First-principles data

bare Ir(111), ordered monolayer of the thiol C7H8S (R-SH → RS* + ½ H2, R = benzyl), 3.93 molecules per nm², 2 per cell by r2SCAN+rVV10 on rev-vdW-DF2 geometries (remark: not checked against measurements; a thicker slab probably binds a little more strongly) → reaction energy per molecule (from the uncoated surface and the gas, negative if favourable) -2.33 eV
bare Ta(110) surface, ordered monolayer of the thiol C11H25NS (R-SH → RS* + ½ H2, R = 11-aminoundecyl), 5.21 molecules/nm², 2 per cell by BEEF-vdW on rev-vdW-DF2 geometries (remark: not checked against measurements) → reaction energy per molecule (from the uncoated surface and the gas, negative if favourable) -2.96 eV, work function of the uncoated surface 5.01 eV
bare Rh(111) surface, ordered monolayer of the phosphonic acid C7H9O3P (R-PO(OH)2 → RPO3H* + ½ H2, R = benzyl), 4.02 molecules/nm², 2 per cell by r2SCAN+rVV10 on rev-vdW-DF2 geometries (remark: not checked against measurements) → reaction energy per molecule (from the uncoated surface and the gas, negative if favourable) -2.14 eV, work function of the uncoated surface 5.25 eV
bare Al(111) surface, ordered monolayer of the carboxylic acid C5H10O2 (R-COOH → RCOO* + ½ H2, R = butyl), 4.15 molecules/nm², 2 per cell by rev-vdW-DF2 (remark: not checked against measurements; a thicker slab binds a little more weakly) → reaction energy per molecule (from the uncoated surface and the gas, negative if favourable) -2.03 eV, reaction energy per area (from the uncoated surface and the gas, negative if favourable) -8.4 eV/nm²
bare Pt(111) surface, ordered monolayer of the thiol C6H5F9S (R-SH → RS* + ½ H2, R = 1H,1H,2H,2H-perfluorohexyl), 3 molecules/nm², 1 per cell by rev-vdW-DF2 (remark: not checked against measurements) → reaction energy per molecule (from the uncoated surface and the gas, negative if favourable) -2.02 eV, reaction energy per area (from the uncoated surface and the gas, negative if favourable) -6.0 eV/nm², work function of the uncoated surface 5.98 eV
bare θ-TaN(0001), ending in Ta, ordered monolayer of the carboxylic acid C9H18O2 (R-COOH → RCOO* + ½ H2, R = octyl), 3.84 molecules per nm², 2 per cell by BEEF-vdW on rev-vdW-DF2 geometries (remark: not checked against measurements; the uncoated surface has a lower, rebuilt form; a carboxylate has bent over, and binds through its carbon too) → reaction energy per molecule (from the uncoated surface and the gas, negative if favourable) -3.14 eV
bare WC(0001), ending in W, ordered monolayer of the phosphonic acid C18H39O3P (R-PO(OH)2 → RPO3H* + ½ H2, R = octadecyl), 3.42 molecules/nm², 1 per cell by optB88-vdW on rev-vdW-DF2 geometries (remark: not checked against measurements) → reaction energy per molecule (from the uncoated surface and the gas, negative if favourable) -4.73 eV
rutile TiO₂, clean (110) surface, ordered monolayer of the thiol C11H22S (R-SH → RS* + H*, R = undec-10-enyl, H* on a surface anion), 5.23 molecules/nm², 2 per cell by r2SCAN+rVV10 on rev-vdW-DF2 geometries (remark: not checked against measurements; sensitive to the slab's thickness; not every molecule is bonded to the surface; protons moved, so the layer isn't quite the equation's product) → reaction energy per molecule (from the uncoated surface and the gas, negative if favourable) -1.49 eV
clean ZrN(100) surface, ordered monolayer of the amine C4H11N (R-NH2 → RNH2*, R = butyl), 3.82 molecules/nm², 2 per cell by r2SCAN+rVV10 on rev-vdW-DF2 geometries (remark: not checked against measurements) → reaction energy per molecule (from the uncoated surface and the gas, negative if favourable) -1.31 eV, work function of the uncoated surface 2.29 eV
clean wz-ZnO(101̄0) surface, ordered monolayer of the thiol C12H10S (R-SH → RS* + H*, R = biphenyl-4-yl, H* on a surface anion), 2.98 molecules/nm², 1 per cell by r2SCAN+rVV10 on rev-vdW-DF2 geometries (remark: not checked against measurements) → reaction energy per molecule (from the uncoated surface and the gas, negative if favourable) -2.86 eV
bare GaN(10-10), ordered monolayer of the phosphonic acid C6H7O3P (R-PO(OH)2 → RPO3H* + H*, R = phenyl, H* on a surface anion), 2.43 molecules per nm², 2 per cell by r2SCAN+rVV10 on rev-vdW-DF2 geometries (remark: not checked against measurements; protons moved, so the layer isn't quite the equation's product) → reaction energy per molecule (from the uncoated surface and the gas, negative if favourable) -5.70 eV
bare Nb(110) surface, ordered monolayer of the phosphonic acid C12H27O3P (R-PO(OH)2 → RPO3H* + ½ H2, R = dodecyl), 3.72 molecules/nm², 2 per cell by BEEF-vdW on rev-vdW-DF2 geometries (remark: not checked against measurements) → reaction energy per molecule (from the uncoated surface and the gas, negative if favourable) -3.47 eV, work function of the uncoated surface 4.68 eV
clean RuO₂(110) surface, ordered monolayer of the phosphonic acid C4H11O3P (R-PO(OH)2 → RPO3H* + H*, R = butyl, H* on a surface anion), 3.4 molecules/nm², 2 per cell by r2SCAN+rVV10 on rev-vdW-DF2 geometries (remark: not checked against measurements; r2SCAN+rVV10's magnetism here may be an artefact; a proton has passed between the heads, so the equation gives their average form; without spin, though the layer may be magnetic) → reaction energy per molecule (from the uncoated surface and the gas, negative if favourable) -3.57 eV
bare Mo(110) surface, ordered monolayer of the sulfonic acid C10H5F17O3S (R-SO3H → RSO3* + ½ H2, R = 1H,1H,2H,2H-perfluorodecyl), 2.86 molecules/nm², 1 per cell by r2SCAN+rVV10 on rev-vdW-DF2 geometries (remark: not checked against measurements) → reaction energy per molecule (from the uncoated surface and the gas, negative if favourable) -3.45 eV, work function of the uncoated surface 4.76 eV
bare tetragonal W2N(001), of the β-Mo2N type, ordered monolayer of the amine C4H11N (R-NH2 → RNH2*, R = butyl), 3.64 molecules per nm², 2 per cell by rev-vdW-DF2 (remark: not checked against measurements; the uncoated surface has a lower, rebuilt form) → reaction energy per molecule (from the uncoated surface and the gas, negative if favourable) -1.61 eV, reaction energy per area (from the uncoated surface and the gas, negative if favourable) -5.9 eV/nm²
rutile SnO₂, clean (110) surface, ordered monolayer of the sulfonic acid C10H5F17O3S (R-SO3H → RSO3* + H*, R = 1H,1H,2H,2H-perfluorodecyl, H* on a surface anion), 3.11 molecules/nm², 2 per cell by BEEF-vdW on rev-vdW-DF2 geometries (remark: not checked against measurements; sensitive to the slab's thickness) → reaction energy per molecule (from the uncoated surface and the gas, negative if favourable) -2.99 eV
clean NiAl(110) surface, ordered monolayer of the sulfonic acid C6H6O3S (R-SO3H → RSO3* + ½ H2, R = phenyl), 4.33 molecules/nm², 2 per cell by rev-vdW-DF2 (remark: not checked against measurements) → reaction energy per molecule (from the uncoated surface and the gas, negative if favourable) -1.79 eV, reaction energy per area (from the uncoated surface and the gas, negative if favourable) -7.8 eV/nm², work function of the uncoated surface 4.92 eV
bare rutile GeO2(110), ordered monolayer of the phosphonic acid C6H7O3P (R-PO(OH)2 → RPO3H* + H*, R = phenyl, H* on a surface anion), 2.8 molecules per nm², 1 per cell by r2SCAN+rVV10 on rev-vdW-DF2 geometries (remark: not checked against measurements; sensitive to the slab's thickness) → reaction energy per molecule (from the uncoated surface and the gas, negative if favourable) -3.74 eV
bare AlN(10-10), ordered monolayer of the thiol C6H5F9S (R-SH → RS* + H*, R = 1H,1H,2H,2H-perfluorohexyl, H* on a surface anion), 2.16 molecules per nm², 1 per cell by r2SCAN+rVV10 on rev-vdW-DF2 geometries (remark: not checked against measurements) → reaction energy per molecule (from the uncoated surface and the gas, negative if favourable) -3.77 eV
clean RuAl(110) surface, ordered monolayer of the amine C6H7N (R-NH2 → RNH2*, R = phenyl), 3.19 molecules/nm², 2 per cell by rev-vdW-DF2 (remark: not checked against measurements; r2SCAN+rVV10's magnetism here may be an artefact; a ring has leant over, and binds through its carbons) → reaction energy per molecule (from the uncoated surface and the gas, negative if favourable) -1.52 eV, reaction energy per area (from the uncoated surface and the gas, negative if favourable) -4.8 eV/nm²
bare Ru(0001), ordered monolayer of the alcohol C10H5F17O (R-OH → RO* + ½ H2, R = 1H,1H,2H,2H-perfluorodecyl), 2.65 molecules per nm², 1 per cell by rev-vdW-DF2 (remark: not checked against measurements) → reaction energy per molecule (from the uncoated surface and the gas, negative if favourable) -1.49 eV, reaction energy per area (from the uncoated surface and the gas, negative if favourable) -3.9 eV/nm², work function of the uncoated surface 5.35 eV
bare Au(111) surface, ordered monolayer of the amine C12H27N (R-NH2 → RNH2*, R = dodecyl), 5.49 molecules/nm², 2 per cell by BEEF-vdW on rev-vdW-DF2 geometries (remark: not checked against measurements; without the herringbone reconstruction; not every molecule is bonded to the surface) → reaction energy per molecule (from the uncoated surface and the gas, negative if favourable) -1.03 eV
4H-SiC(0001), with one OH on each top Si atom, ordered monolayer of the silanetriol C6H7F9O3Si (O-H* + R-Si(OH)3 → O-Si(OH)2R* + H2O, R = 1H,1H,2H,2H-perfluorohexyl), 3.49 molecules/nm², 2 per cell by optB88-vdW on rev-vdW-DF2 geometries (remark: not checked against measurements; on the hexagonally stacked one of this polytype's two terraces; the silanes aren't cross-linked) → reaction energy per molecule (from the uncoated surface and the gas, negative if favourable) -1.34 eV
bare Re(0001), ordered monolayer of the amine C12H27N (R-NH2 → RNH2*, R = dodecyl), 3.81 molecules per nm², 1 per cell by optB88-vdW on rev-vdW-DF2 geometries (remark: not checked against measurements) → reaction energy per molecule (from the uncoated surface and the gas, negative if favourable) -2.40 eV
bare Ag(111) surface, ordered monolayer of the carboxylic acid C7H5F9O2 (R-COOH → RCOO* + ½ H2, R = 1H,1H,2H,2H-perfluorohexyl), 2.32 molecules/nm², 1 per cell by BEEF-vdW on rev-vdW-DF2 geometries (remark: not checked against measurements) → reaction energy per molecule (from the uncoated surface and the gas, negative if favourable) -0.46 eV, work function of the uncoated surface 4.65 eV
bare Ni(111) surface, ordered monolayer of the sulfonic acid C6H6O3S (R-SO3H → RSO3* + ½ H2, R = phenyl), 4.81 molecules/nm², 2 per cell by BEEF-vdW on rev-vdW-DF2 geometries (remark: not checked against measurements) → reaction energy per molecule (from the uncoated surface and the gas, negative if favourable) -0.78 eV, work function of the uncoated surface 5.28 eV
bare Cu(110), ordered monolayer of the phosphonic acid C4H11O3P (R-PO(OH)2 → RPO3H* + ½ H2, R = butyl), 4.46 molecules per nm², 2 per cell by r2SCAN+rVV10 on rev-vdW-DF2 geometries (remark: not checked against measurements; a thicker slab binds a little more weakly) → reaction energy per molecule (from the uncoated surface and the gas, negative if favourable) -2.62 eV
adsorbate-free β-phase Ga₂O₃(010), ordered monolayer of the carboxylic acid C9H18O2 (R-COOH → RCOO* + H*, R = octyl, H* on a surface anion), 1.46 molecules/nm², 1 per cell by BEEF-vdW on rev-vdW-DF2 geometries (remark: not checked against measurements; the uncoated surface has a lower, rebuilt form) → reaction energy per molecule (from the uncoated surface and the gas, negative if favourable) -3.43 eV
H/Si(110) (1 ML, on-top sites), ordered monolayer of the alkene C8H8 (Si-H* + R-CH=CH2 → Si-CH2CH2R*, R = phenyl), 4.79 molecules/nm², 2 per cell by BEEF-vdW on rev-vdW-DF2 geometries (remark: not checked against measurements) → reaction energy per molecule (from the uncoated surface and the gas, negative if favourable) -1.17 eV
bare tetragonal SrTiO3(001), SrO-ended, ordered monolayer of the alcohol C10H5F17O (R-OH → RO* + H*, R = 1H,1H,2H,2H-perfluorodecyl, H* on a surface anion), 1.65 molecules/nm², 1 per cell by r2SCAN+rVV10 on rev-vdW-DF2 geometries (remark: not checked against measurements) → reaction energy per molecule (from the uncoated surface and the gas, negative if favourable) -2.57 eV
bare Pd(111), ordered monolayer of the thiol C10H5F17S (R-SH → RS* + ½ H2, R = 1H,1H,2H,2H-perfluorodecyl), 2.54 molecules per nm², 1 per cell by optB88-vdW on rev-vdW-DF2 geometries (remark: not checked against measurements; r2SCAN+rVV10's magnetism here may be an artefact) → reaction energy per molecule (from the uncoated surface and the gas, negative if favourable) -2.73 eV